Calculations on a (100)-oriented Ge2Si surface (Pmn2_1) (H-terminated 5.9 Å slab) with DFT-LDA yield a surface formation energy with respect to the bulk and H2 molecules of 0.226 J/m2.

With DFT (PBEsol), we obtain for Mg2Zn2CdO5 (Cm) an average distance between Zn and its 4 nearest neighbours of 1.984 Å and an average distance between Cd and its 4 nearest neighbours of 2.187 Å.

Calculations on a (100)-oriented ordered Sc0.5In0.5N surface (C2/m) (14.5 Å thick film) with PET-OMat-S+D3(BJ) (machine-learned potential) yield a surface energy of 2.4 J/m2.

With DFT-LDA, we obtain for SnGe2SeTe2 (P3m1) a calculated E_g (direct) of 0.390 eV.

Calculations on a H_i (q = 0) center in BaCuP (P6_3/mmc) (supercell of 24 atoms) with DFT-LDA yield an average DOS within approximately ±0.4 eV of the Fermi level of 0.241 states/eV per atom.

With revPBE, we obtain for a (11-20)-oriented AlTaCSi surface (R3m) (7.6 Å thick film) a workfunction of 4.0 eV.

Calculations on a freestanding sheet of In2PBr (Pmn2_1) (1L) with HSE06@PBE yield an ionization potential (IP) of 5.8 eV.

With hybrid DFT (HSE06), we obtain for 2H-WSe2 (P63/mmc) (remark: doubtful: the step to a band edge, which was taken from another method's bands, may not hold here) a calculated max. energy gap near E_F of 1.395 eV and a calculated highest occupied to lowest unoccupied eigenvalue gap of 1.395 eV. In the lab, it shows a band gap of 1.22 eV (indirect).

Calculations on a (100) surface slab of Ti2WSi6 (~8 Å slab cut parallel to the {001} planes of the tetragonal parent structure) with DFT (PBEsol) yield a length of lattice vector a of 3.130 Å, a b lattice parameter of 9.782 Å, a nearest-neighbor distance averaged over all atoms of 2.492 Å and a vertical distance between the top and bottom atoms of 6.320 Å.

With hybrid DFT (HSE06), we obtain for a Li_i (q = 0) center in CuAlTi2O6 (R3) (supercell of 40 atoms) a calculated max. energy gap near E_F of 1.190 eV, a calculated highest occupied to lowest unoccupied eigenvalue gap of 0.622 eV, a cell spin magnetic moment of 1 μB and a largest single-site spin moment (m_max) of 0.510 μB.

With PBE+D4, we obtain for a (001)-oriented orthorhombic indium monosulfide surface (Pnnm) (7.9 Å thick film) a calculated bandgap of 1.3 eV. As measured, bulk InS (β, orthorhombic, Pnnm) has a band gap of 2.07 eV (indirect).

Calculations on a freestanding sheet of epsilon-gallium telluride (P-6m2) (number of layers: 3) with HSE06@PBE yield an ionization potential (IP) of 5.0 eV. Measurements on GaTe (C2/m) find an ionisation energy of 4.95 eV.

Calculations on a Ta_Mo center in cubic molybdenum trioxide (1 out of 8) with DFT (PBEsol) yield a length of lattice vector a of 3.805 Å, an average distance from the dopant site to its 6 nearest neighbors of 1.952 Å and a per-atom volume change ΔV/V_0 of 1.354 %.

With DFT-LDA, we obtain for a Pb_In center in InGa2P3 (I-4m2) (1 out of 5) (remark: doubtful) a cell spin magnetic moment of 0.015 μB and a largest single-site spin moment (m_max) of 0.002 μB.

Calculations on a (100)-oriented ordered Sn0.5Si0.5O2 surface (I-4) (7.9 Å thick film) with DFT (PBEsol) yield a calculated bandgap of 3.0 eV.

Calculations on AlBAs2 (R3m) with revPBE+D3(BJ) yield a calculated bandgap of 0.5 eV.

With DFT (PBEsol), we obtain for a V_Al (q = 0) center (next to 6 Al, 4 Ir and 4 Ni) in IrPtNiAl3 (P4mm) (supercell of 24 atoms) an avg. 1NN radial relaxation around the defect (+ outward, − inward) of -0.019 Å and a max. displacement of host atoms of 0.103 Å.

Calculations on NaSr3SbO6 (R-3c) with SevenNet-0+D3(BJ) (machine-learned potential) yield a formation energy of -2.5 eV atom⁻¹.

With DFT (PBEsol), we obtain for a V_Sn (q = 0) center in SnGeSeTe (R3m) (supercell of 28 atoms) an avg. 1NN radial relaxation around the defect (+ outward, − inward) of 0.131 Å and a max. displacement of host atoms of 0.174 Å.

With DFT (PBEsol), we obtain for a neutral N vacancy in Ti3AlN4 (P-43m) (32-atom cell, from the pure elements) a formation energy of 3.8 eV.

With DFT (r2SCAN), we obtain for a Sn_Zr center (site 1 of 2) in HfZr3Nb2N6 (P-6m2) (doped with 8.33% tin) a length of lattice vector a of 3.100 Å, a cell parameter along the c axis of 16.68 Å, an average distance from the dopant site to its 6 nearest neighbors of 2.401 Å and a per-atom volume change ΔV/V_0 of 0.820 %.

With MACE-MPA-0 (machine-learned potential), we obtain for the (100) facet of ruthenium diboride (RuB2) (Pmmn) (8.6 Å thick film) a surface energy of 2.4 J/m2.

With RPBE, we obtain for a (100) surface slab of ordered PtGe0.5Si0.5 (~7 Å thick, indexed on the ordered crystal's axes, outermost Ge replaced by Sn) a calculated bandgap of 0.0 eV.

Calculations on a V_Mg (q = 0) center (site 1 of 4) in Ca2Mg4AsBi3 (P3m1) (30-atom simulation cell, with respect to the elemental phases) with DFT (PBEsol) yield a formation energy of 1.8 eV.

Calculations on zirconium silicon sulfide (ZrSiS) (P4/nmm) with LAK (remark: doubtful: it includes the strain energy of another functional's geometry) yield a formation energy of -1.2 eV atom⁻¹.

With mBJ, we obtain for wurtzite CdS (P63mc) a calculated max. energy gap near E_F of 2.695 eV and a calculated highest occupied to lowest unoccupied eigenvalue gap of 2.695 eV. When it is measured, the band gap is 2.4 eV (bulk).

With DFT (PBE), we obtain for ordered Mg0.6Zn0.4O (C2/m) a softest optical mode frequency at q = 0 (negative if unstable) of 120.6 1/cm.

With DFT (PBEsol), we obtain for a (001)-oriented GaAl2As3 surface (Immm) (11.2 Å thick film) a nearest-neighbor distance averaged over all atoms of 2.538 Å, a film thickness measured between the outermost atomic centers of 9.740 Å and a minimum distance between any two atoms of 2.492 Å.

Calculations on a (100)-oriented ordered In0.2Al0.8Sb surface (Imm2) (8.9 Å thick film) with hybrid DFT (HSE06) yield a calculated E_g (direct) of 1.414 eV.

Calculations on Nb2W3S5Se5 (Cm) with PBE+D3(BJ) yield a length of lattice vector a of 12.38 Å, a b lattice parameter of 3.282 Å, a cell parameter along the c axis of 14.72 Å, a calculated density of 7.508 g/cm³, a nearest-neighbor distance averaged over all atoms of 2.463 Å and a lattice angle β of the conventional cell of 106.9 degrees.

Calculations on a neutral Ta-on-W antisite in YTaW4 (F-43m) (24-atom cell) with DFT (PBEsol) yield an average DOS within approximately ±0.4 eV of the Fermi level of 0.511 states/eV per atom.

Calculations on alpha-titanium (P6_3/mmc) with DFT (PBE) yield an average DOS within approximately ±0.4 eV of the Fermi level of 1.256 states/eV per atom.